a-In-Ga-O (cation ratio In:Ga = 1:1), Ga atom (bonded to 4 O; 3.95 Å from the defect) at an O vacancy holding two H (charge 0; as two H on metals; the missing O was bonded to 1 In and 2 Ga; nearest metals Ga at 1.9 Å, Ga at 2.0 Å, In at 2.2 Å, In at 3.5 Å and Ga at 3.7 Å) / LAK on r²SCAN geometries (remark: such values missed their lab check; a learned potential made the glass) / NQCC C_Q for Ga-71: 8.5 MHz
amorphous 1:2:1 indium-gallium-zinc oxide, Ga atom (bonded to 5 O; to 4 O without the defect; 3.95 Å from the defect) at interstitial H (charge -1; as a hydroxyl; nearest metals Ga at 2.3 Å, In at 2.4 Å, Ga at 2.6 Å, Zn at 2.6 Å and In at 2.6 Å) / HSE06 on r²SCAN geometries (remark: such values missed their lab check; a learned potential made the glass; metals trap two of the electrons, and in HSE06 such forms are almost never as stable as charge +1; includes a lasting rearrangement of the glass) / NQCC C_Q for Ga-71: -21.0 MHz
amorphous In-Ga oxide (In:Ga = 1:2), Ga atom (bonded to 5 O at 1.80 to 2.17 Å), defect-free, quenched sample 1 / HSE06 on r²SCAN geometries (remark: such values missed their lab check; a learned potential made the glass) / NQCC C_Q for Ga-71: -28.7 MHz
low-density a-InGaZnO4 (ρ = 5.24 g/cm³), Ga atom (bonded to 5 O; to 4 O without the defect; 3.95 Å from the defect) at an O vacancy holding two H (charge 0; as two H on metals; the missing O was bonded to 1 In, 1 Ga and 1 Zn; nearest metals Ga at 1.7 Å, Zn at 1.8 Å, In at 2.7 Å, Zn at 2.8 Å and In at 3.5 Å) / LAK on r²SCAN geometries (remark: such values missed their lab check; a learned potential made the glass) / NQCC C_Q for Ga-71: -24.3 MHz
amorphous 1:3:2 indium-gallium-zinc oxide, Ga atom (bonded to 4 O; 3.83 Å from the defect) at interstitial H (charge -1; as H on metal; nearest metals Ga at 1.6 Å, Ga at 2.5 Å, Zn at 2.8 Å, Zn at 2.9 Å and Zn at 3.4 Å) / r²SCAN (remark: such values missed their lab check; a learned potential made the glass; usually not the lowest form at this charge; includes a lasting rearrangement of the glass) / NQCC C_Q for Ga-71: -12.1 MHz / ηQ: 0.72
amorphous In-Ga-Zn oxide (In:Ga:Zn = 1:1:4), Ga atom (bonded to 4 O; 3.86 Å from the defect) at an O vacancy (charge +2; the missing O was bonded to 1 In and 3 Zn; nearest metals Zn at 1.9 Å, Zn at 2.1 Å, In at 2.2 Å, Zn at 2.5 Å and Zn at 3.6 Å) / LAK on r²SCAN geometries (remark: such values missed their lab check; a learned potential made the glass) / NQCC C_Q for Ga-71: -18.7 MHz
amorphous 2:1:1 indium-gallium-zinc oxide, Ga atom (bonded to 4 O; 3.21 Å from the defect) at interstitial H (charge +1; as a hydroxyl; nearest metals In at 2.6 Å, In at 2.7 Å, In at 2.7 Å, Zn at 2.8 Å and Ga at 3.2 Å) / r²SCAN (remark: such values missed their lab check; a learned potential made the glass; the sign means little, as η is near 1) / NQCC C_Q for Ga-71: 16.1 MHz / ηQ: 0.93
amorphous In-Ga-Zn oxide (In:Ga:Zn = 1:4:1), Ga atom (with a share of the trapped electrons; neighbours O at 1.85, 1.88 and 2.08 Å; nearest metal In at 2.65 Å; 3.49 Å from the defect) at interstitial H (charge -1; as a hydroxyl; nearest metals Ga at 2.4 Å, In at 2.4 Å, Ga at 2.6 Å, Ga at 2.7 Å and Ga at 3.3 Å) / r²SCAN (remark: such values missed their lab check; a learned potential made the glass; metals trap two of the electrons, and in HSE06 such forms are almost never as stable as charge +1; includes a lasting rearrangement of the glass) / NQCC C_Q for Ga-71: -30.9 MHz / ηQ: 0.82
amorphous In-Ga-Zn oxide (In:Ga:Zn = 1:1:2), Ga atom (bonded to 4 O at 1.84 to 1.88 Å), defect-free, quenched sample 6 / HSE06 on r²SCAN geometries (remark: such values missed their lab check; a learned potential made the glass; the sign means little, as η is near 1) / NQCC C_Q for Ga-71: -11.1 MHz
a-Ga-Zn-O (cation ratio Ga:Zn = 1:5), Ga atom (bonded to 4 O at 1.79 to 1.86 Å), pristine, quenched model 1 / r²SCAN with semicore states (remark: such values missed their lab check; a learned potential made the glass) / NQCC C_Q for Ga-71: -7.1 MHz
amorphous 2:2:1 indium-gallium-zinc oxide, Ga atom (bonded to 5 O at 1.84 to 2.13 Å), pristine, quenched model 5 / HSE06 on r²SCAN geometries (remark: such values missed their lab check; a learned potential made the glass) / NQCC C_Q for Ga-71: 8.5 MHz
amorphous 3:2:1 indium-gallium-zinc oxide, Ga atom (bonded to 4 O at 1.81 to 1.88 Å) (the higher in coupling of 2 such), pristine, quenched model 2 / r²SCAN with semicore states (remark: such values missed their lab check; a learned potential made the glass) / NQCC C_Q for Ga-71: 30.5 MHz
Ga2O3 (amorphous), Ga atom (bonded to 5 O; 3.73 Å from the defect) at interstitial H (charge -1; as H on metal; nearest metals Ga at 1.6 Å, Ga at 2.3 Å, Ga at 2.6 Å, Ga at 2.7 Å and Ga at 3.1 Å) / LAK on r²SCAN geometries (remark: such values missed their lab check; a learned potential made the glass; usually not the lowest form at this charge; includes a lasting rearrangement of the glass) / NQCC C_Q for Ga-71: -17.7 MHz
amorphous 2:3:1 indium-gallium-zinc oxide, Ga atom (bonded to 4 O; 2.49 Å from the defect) at interstitial H (charge -1; as H on metal; nearest metals Ga at 1.6 Å, Zn at 1.7 Å, Ga at 2.5 Å, Ga at 3.0 Å and In at 3.0 Å) / LAK on r²SCAN geometries (remark: such values missed their lab check; a learned potential made the glass; usually not the lowest form at this charge; includes a lasting rearrangement of the glass; the sign means little, as η is near 1) / NQCC C_Q for Ga-71: -20.7 MHz
a-Ga-Zn-O (cation ratio Ga:Zn = 2:1), Ga atom (bonded to 4 O; to 5 O without the defect; 2.23 Å from the defect) at an O vacancy (charge +2; the missing O was bonded to 3 Ga; nearest metals Ga at 2.0 Å, Ga at 2.2 Å, Ga at 2.4 Å, Zn at 3.1 Å and Ga at 3.1 Å) / r²SCAN (remark: such values missed their lab check; a learned potential made the glass) / NQCC C_Q for Ga-71: -13.7 MHz / ηQ: 0.09
amorphous 1:3:6 indium-gallium-zinc oxide, Ga atom (bonded to 4 O; 3.77 Å from the defect) at an O vacancy (charge 0; the missing O was bonded to 1 Ga and 2 Zn; nearest metals Zn at 1.6 Å, Ga at 1.6 Å, Zn at 2.2 Å, Zn at 2.6 Å and Ga at 3.3 Å) / LAK on r²SCAN geometries (remark: such values missed their lab check; a learned potential made the glass) / NQCC C_Q for Ga-71: -19.6 MHz
amorphous In-Ga oxide (In:Ga = 1:5), Ga atom (bonded to 5 O; 3.50 Å from the defect) at interstitial H (charge -1; as H on metal; nearest metals Ga at 1.7 Å, Ga at 1.8 Å, Ga at 2.3 Å, Ga at 2.8 Å and In at 3.3 Å) / r²SCAN (remark: such values missed their lab check; a learned potential made the glass; usually not the lowest form at this charge) / NQCC C_Q for Ga-71: 8.3 MHz / ηQ: 0.47
amorphous In-Ga-Zn oxide (In:Ga:Zn = 2:1:2), Ga atom (bonded to 4 O; to 5 O without the defect; 2.14 Å from the defect) at an O vacancy (charge +2; the missing O was bonded to 1 Ga and 3 Zn; nearest metals Ga at 2.1 Å, Zn at 2.2 Å, Zn at 2.3 Å, Zn at 2.7 Å and Zn at 3.2 Å) / r²SCAN (remark: such values missed their lab check; a learned potential made the glass; includes a lasting rearrangement of the glass) / NQCC C_Q for Ga-71: -17.6 MHz / ηQ: 0.25
amorphous 4:2:3 indium-gallium-zinc oxide, Ga atom (bonded to 4 O; 3.29 Å from the defect) at an O vacancy holding one H (charge -1; as H on metal; the missing O was bonded to 2 In and 2 Ga; nearest metals In at 1.5 Å, Zn at 1.7 Å, In at 2.3 Å, Ga at 2.8 Å and Ga at 3.7 Å) / r²SCAN (remark: such values missed their lab check; a learned potential made the glass; metals trap two of the electrons, and in HSE06 such forms are almost never as stable as charge +1) / NQCC C_Q for Ga-71: -5.7 MHz / ηQ: 0.70
a-Ga-Zn-O (cation ratio Ga:Zn = 1:2), Ga atom (bonded to 4 O at 1.81 to 1.89 Å), pristine, quenched model 2 / LAK on r²SCAN geometries (remark: such values missed their lab check; a learned potential made the glass) / NQCC C_Q for Ga-71: -7.7 MHz
amorphous In-Ga oxide (In:Ga = 3:1), Ga atom (bonded to 4 O; 3.53 Å from the defect) at interstitial H (charge -1; as H on metal; nearest metals In at 1.8 Å, In at 2.0 Å, Ga at 3.3 Å, Ga at 3.4 Å and Ga at 3.5 Å) / HSE06 on r²SCAN geometries (remark: such values missed their lab check; a learned potential made the glass; usually not the lowest form at this charge; includes a lasting rearrangement of the glass) / NQCC C_Q for Ga-71: 19.3 MHz